HSE06 gives P substituting for Si next to a C vacancy defect in zinc-blende carborundum (3C polytype, charge 0, spin 1/2, about Cs symmetry, nucleus: Si with 4 C at 1.88 to 1.89 Å, 3.05 Å from the atom with the most spin, mean of 2 alike) a site spin magnetisation (Voronoi-cell integration) of 0.014 electrons, a s-projected spin magnetization within the atom's PAW sphere of 0.002 electrons, a N_p↑ − N_p↓ in the atom's PAW sphere of 0.003 electrons and an integrated d spin density inside the atomic PAW sphere of 0.003 electrons.
r²SCAN on HSE06 geometries predicts that Zr substituting for Y next to the O self-interstitial in cubic yttrium(III) oxide in Ia-3, #206 (charge 0, spin 1/2, on the Y site with 6 O at a mean 2.28 Å, about C1 symmetry, nucleus: Zr with 7 O at 2.12 to 2.25 Å, part of the defect, 2.12 Å from the atom with the most spin) (remark: this charge is never the stable one) has a site spin magnetisation (Voronoi-cell integration) of -0.016 electrons.
PBEsol on HSE06 geometries gives Zr substituting for Hf next to an O vacancy defect in monoclinic hafnium dioxide (charge -1, spin 1/2, on the O site with 4 Hf at a mean 2.20 Å, about C1 symmetry, nucleus: Hf with 7 O at 2.04 to 2.25 Å, 5.74 Å from the atom with the most spin) a site spin magnetisation (Voronoi-cell integration) of 0.012 electrons.
r²SCAN on HSE06 geometries gives C substituting for N next to Zr substituting for Al in aluminium nitride (AlN) (charge +1, spin 1/2, about C3v symmetry, nucleus: N with 4 Al at 1.89 to 1.90 Å, 2.94 Å from the atom with the most spin, mean of 3 alike) a site spin magnetisation (Voronoi-cell integration) of 0.055 electrons.
DD-PBE0 on HSE06 geometries gives Se substituting for As next to a H interstitial in gallium monoarsenide (GaAs) (charge +1, spin 1/2, about C3v symmetry, nucleus: Se with 1 H at 1.76 Å and 3 Ga at 2.52 to 2.53 Å, part of the defect and with the most spin) (remark: this charge is never the stable one) a site spin magnetisation (Voronoi-cell integration) of 0.346 electrons.
DD-PBE0 on HSE06 geometries gives interstitial H next to interstitial H in ZrSiO4 in I41/amd (charge +1, spin 1/2, about C1 symmetry, nucleus: Zr with 8 O at 2.16 to 2.49 Å, with the most spin) (remark: this charge is never the stable one) a site spin magnetisation (Voronoi-cell integration) of 0.725 electrons.
HSE06 predicts that a Ti interstitial in germanium (Ge) (at the measured lattice, charge +1, spin 3/2, about Td symmetry, nucleus: Ti with 10 Ge at 2.57 to 2.88 Å, part of the defect and with the most spin) has a site spin magnetisation (Voronoi-cell integration) of 1.886 electrons, a s-projected spin magnetization within the atom's PAW sphere of 0.015 electrons, a N_p↑ − N_p↓ in the atom's PAW sphere of 0.017 electrons and an integrated d spin density inside the atomic PAW sphere of 1.569 electrons.
HSE06 predicts that Ga substituting for Sn next to an O vacancy defect in rutile tin(IV) oxide in P4_2/mnm, #136 (charge +2, spin 1/2, about Cs symmetry, nucleus: Sn with 6 O at 2.04 to 2.10 Å, 4.85 Å from the atom with the most spin, mean of 2 alike) has a site spin magnetisation (Voronoi-cell integration) of 0.000 electrons.
PBEsol on HSE06 geometries predicts that Mn substituting for Ga next to a N vacancy defect in gallium mononitride (GaN) (charge -1, spin 2, about C1 symmetry, nucleus: Mn with 3 N at 2.10 to 2.14 Å, part of the defect and with the most spin) (remark: may be spin-contaminated) has a site spin magnetisation (Voronoi-cell integration) of 3.870 electrons.
PBEsol on HSE06 geometries gives La on Hf's site next to La on Hf's site in HfSiO4 in I41/amd (charge 0, spin 1, about C1 symmetry, nucleus: La with 8 O at 2.26 to 2.48 Å, part of the defect, 4.83 Å from the atom with the most spin) (remark: the defect's images may have set the spin's place) a site spin magnetisation (Voronoi-cell integration) of 0.021 electrons.
DD-PBE0 on HSE06 geometries gives O substituting for P next to O substituting for P in indium monophosphide (InP) (charge +1, spin 1/2, about Cs symmetry, nucleus: In with 1 O at 2.43 Å and 2 P at 2.62 Å, with the most spin) (remark: this charge is never the stable one) a site spin magnetisation (Voronoi-cell integration) of 0.312 electrons.
r²SCAN on HSE06 geometries predicts that Ir substituting for Zr in monoclinic zirconium oxide (charge -2, spin 1/2, about C1 symmetry, nucleus: Zr with 7 O at 2.06 to 2.29 Å and 1 Ir at 2.83 Å, 2.83 Å from the atom with the most spin) (remark: this charge is never the stable one) has a site spin magnetisation (Voronoi-cell integration) of -0.006 electrons.
r²SCAN on HSE06 geometries predicts that Pt on Al's site in α-Al2O3 in R-3c (charge -1, spin 1, about C3 symmetry, nucleus: O with 4 Al at 1.81 to 2.01 Å, 4.23 Å from the atom with the most spin, mean of 3 alike) has a site spin magnetisation (Voronoi-cell integration) of 0.005 electrons.
DD-PBE0 on HSE06 geometries gives Sn substituting for P in gallium monophosphide (GaP) (charge 0, spin 1/2, about C1 symmetry, nucleus: P with 4 Ga at 2.34 to 2.37 Å, 3.91 Å from the atom with the most spin) a site spin magnetisation (Voronoi-cell integration) of 0.058 electrons.
DD-PBE0 on HSE06 geometries gives a vanadium interstitial in zinc-blende Si0.5Ge0.5 (an ordered alloy, charge +1, spin 2, about Td symmetry, nucleus: Si with 4 Ge at 2.38 to 2.46 Å and 1 V at 2.51 Å, 2.51 Å from the atom with the most spin, mean of 4 alike) (remark: the ground state is unsure; a mean over unlike nuclei or directions) a site spin magnetisation (Voronoi-cell integration) of 0.095 electrons.
HSE06 predicts that F substituting for O next to a La vacancy defect in hexagonal lanthanum(III) oxide (charge -3, spin 1/2, on the O site with 4 La at a mean 2.39 Å, about Cs symmetry, nucleus: La with 7 O at 2.35 to 2.80 Å, 3.76 Å from the atom with the most spin, mean of 2 alike) has a site spin magnetisation (Voronoi-cell integration) of 0.063 electrons, a N_p↑ − N_p↓ in the atom's PAW sphere of 0.002 electrons, an integrated d spin density inside the atomic PAW sphere of 0.027 electrons and a N_f↑ − N_f↓ in the atom's PAW sphere of 0.008 electrons.
HSE06 predicts that S on Si's site next to Sn on Si's site in diamond cubic Si in Fd-3m (charge +1, spin 1/2, about C3v symmetry, nucleus: Si with 4 Si at 2.35 to 2.36 Å, 3.86 Å from the atom with the most spin, mean of 3 alike) (remark: probably depends on the cell's size) has a site spin magnetisation (Voronoi-cell integration) of 0.007 electrons, a s-projected spin magnetization within the atom's PAW sphere of 0.001 electrons and a N_p↑ − N_p↓ in the atom's PAW sphere of 0.001 electrons.
PBEsol on HSE06 geometries predicts that Tc substituting for Ti in rutile titanium(IV) oxide in P4_2/mnm, #136 (charge -1, spin 1, about D2h symmetry, nucleus: Ti with 6 O at 1.86 to 2.05 Å, 2.84 Å from the atom with the most spin, mean of 2 alike) has a site spin magnetisation (Voronoi-cell integration) of -0.025 electrons.
HSE06 predicts that W on Hf's site next to a vacancy of Zr in HfZrO4 in Pc (polar orthorhombic phase, Hf and Zr in alternate (001) planes, charge -1, spin 1/2, about C1 symmetry, nucleus: Zr with 7 O at 2.04 to 2.31 Å, 3.22 Å from the atom with the most spin) (remark: this charge is never the stable one) has a site spin magnetisation (Voronoi-cell integration) of -0.003 electrons and an integrated d spin density inside the atomic PAW sphere of -0.002 electrons.
DD-PBE0 on HSE06 geometries gives P on Si's site next to P on Si's site in Si2N2O in Cmc21 (charge +1, spin 1/2, about C1 symmetry, nucleus: Si with 1 O at 1.61 Å and 3 N at 1.71 to 1.75 Å, 3.01 Å from the atom with the most spin) (remark: this charge is never the stable one) a site spin magnetisation (Voronoi-cell integration) of 0.009 electrons.
HSE06 gives Rh on Ga's site in beta-Ga2O3 in C2/m (charge +2, spin 1, on the Ga site with 6 O at a mean 2.00 Å, about Cs symmetry, nucleus: Rh with 6 O at 1.91 to 2.01 Å, part of the defect and with the most spin) a site spin magnetisation (Voronoi-cell integration) of 1.079 electrons, a s-projected spin magnetization within the atom's PAW sphere of 0.003 electrons, a N_p↑ − N_p↓ in the atom's PAW sphere of 0.001 electrons and an integrated d spin density inside the atomic PAW sphere of 1.073 electrons.